Compound, Method, Remark, Thermochemical threshold at 0 K [eV]
gas-phase dissociative electron attachment e⁻ + RuCp(CO)2 → RuCp(CO)⁻ + CO, B2GP-PLYP-D3(BJ)//ωB97X-D3(BJ), not checked against measurements, 1.12